First-principles data

Formula & Case & Functional & Remark & Result \\
\hline
gaseous AsH2(hmds) & name: (bis(trimethylsilyl)amino)arsine & r2SCAN-D4//ωB97X-D3(BJ) & not checked against measurements & vertical ionization energy 8.14 eV; adiabatic ionization energy 7.50 eV; adiabatic electron affinity (the anion is in loosely held pieces) 0.31 eV; anion vertical detachment energy (the anion is in loosely held pieces) 2.10 eV \\
gaseous SnEt2Cl2 & name: dichlorodiethyltin & CCSD(T)//ωB97X-D3(BJ) & not checked against measurements & vertical ionization energy 9.93 eV; adiabatic ionization energy 9.21 eV; adiabatic electron affinity 1.07 eV; anion vertical detachment energy 2.74 eV \\
gaseous V(NtBu)I3 & name: (tert-butylimido)triiodovanadium & r2SCAN-D4//ωB97X-D3(BJ) & not checked against measurements; includes a large, rough spin-orbit shift; an electronic state is unsure; this method's vertical and adiabatic electronic energies are in an impossible order, so at least one is poor & vertical ionization energy 8.31 eV \\
gaseous PtMe2(PMe3) & name: dimethyl(trimethylphosphine)platinum & B2GP-PLYP-D3(BJ)//ωB97X-D3(BJ) & not checked against measurements & vertical ionization energy 7.93 eV; adiabatic ionization energy 7.09 eV; vertical electron affinity 0.06 eV; adiabatic electron affinity 0.38 eV; anion vertical detachment energy 0.64 eV \\
gaseous LaCp2(SiH3) & name: bis(cyclopentadienyl)(silyl)lanthanum & r2SCAN-D4//ωB97X-D3(BJ) & not checked against measurements & vertical ionization energy 7.14 eV; adiabatic ionization energy (the cation is rearranged) 6.60 eV; vertical electron affinity 0.70 eV; adiabatic electron affinity 0.86 eV; anion vertical detachment energy 0.82 eV \\
gaseous NbCl4(OtBu) & name: (tert-butoxo)tetrachloroniobium & PBE0-D3(BJ)//ωB97X-D3(BJ) & not checked against measurements & vertical ionization energy 9.98 eV; vertical electron affinity 2.30 eV; adiabatic electron affinity 2.66 eV; anion vertical detachment energy 2.92 eV \\
gaseous CoCp(vtms) & name: (cyclopentadienyl)(vinyltrimethylsilane)cobalt & PBE0-D3(BJ)//ωB97X-D3(BJ) & not checked against measurements & vertical ionization energy 7.06 eV; vertical electron affinity 0.32 eV; adiabatic electron affinity 0.77 eV; anion vertical detachment energy 0.89 eV \\
gaseous AlMe(NMe2)2 & name: bis(dimethylamido)(methyl)aluminium & CCSD(T)//ωB97X-D3(BJ) & - & vertical ionization energy 7.92 eV \\
gaseous W(CO)4 & name: tetracarbonyltungsten & CCSD(T)//ωB97X-D3(BJ) & not checked against measurements & vertical ionization energy 8.26 eV; adiabatic ionization energy 8.14 eV; vertical electron affinity 1.78 eV; anion vertical detachment energy 2.03 eV \\
gaseous VCl3(NiPr2) & name: trichloro(diisopropylamido)vanadium & ωB97M-V//ωB97X-D3(BJ) & not checked against measurements; spin-contaminated & vertical ionization energy 8.54 eV; anion vertical detachment energy 3.41 eV \\
gaseous Ta(CH2SiMe3)Cl4 & name: tetrachloro(trimethylsilylmethyl)tantalum & ωB97M-V//ωB97X-D3(BJ) & not checked against measurements & vertical ionization energy 10.26 eV; vertical electron affinity 2.04 eV; adiabatic electron affinity 2.34 eV; anion vertical detachment energy 2.64 eV \\
gaseous SbCl2(NEt2) & name: dichloro(diethylamido)antimony & ωB97M-V//ωB97X-D3(BJ) & not checked against measurements & vertical ionization energy 8.52 eV; adiabatic electron affinity 1.50 eV; anion vertical detachment energy 3.10 eV \\
gaseous VHEt3 & name: triethylhydridovanadium & PBE0-D3(BJ)//ωB97X-D3(BJ) & not checked against measurements & vertical ionization energy 7.24 eV; adiabatic ionization energy (the cation is rearranged) 5.49 eV; vertical electron affinity 0.99 eV; adiabatic electron affinity 1.58 eV; anion vertical detachment energy 1.91 eV \\
gaseous SbMe2Ph & name: dimethyl(phenyl)antimony & ωB97M-V//ωB97X-D3(BJ) & not checked against measurements & vertical ionization energy 8.34 eV; adiabatic ionization energy 7.68 eV \\
gaseous Te(tBu)Cl & name: (tert-butyl)chlorotellurium & ωB97M-V//ωB97X-D3(BJ) & not checked against measurements & vertical ionization energy 8.07 eV; adiabatic ionization energy 7.99 eV; vertical electron affinity 0.30 eV; adiabatic electron affinity 1.49 eV; anion vertical detachment energy 2.57 eV \\
gaseous Hnacnac & name: N,N'-dimethyl-2,4-pentanediimine (enamine) & CCSD(T)//ωB97X-D3(BJ) & - & vertical ionization energy 7.11 eV; adiabatic ionization energy 6.92 eV \\
gaseous Y(vinyl)3 & name: trivinylyttrium & r2SCAN-D4//ωB97X-D3(BJ) & not checked against measurements & vertical ionization energy 8.09 eV; adiabatic ionization energy (the cation is rearranged) 4.87 eV; adiabatic electron affinity 0.39 eV; anion vertical detachment energy 0.83 eV \\
gaseous SnCl3(OSiH3) & name: trichloro(siloxo)tin & CCSD(T)//ωB97X-D3(BJ) & not checked against measurements & vertical ionization energy 11.56 eV; vertical electron affinity 1.04 eV; adiabatic electron affinity 2.31 eV; anion vertical detachment energy 3.71 eV \\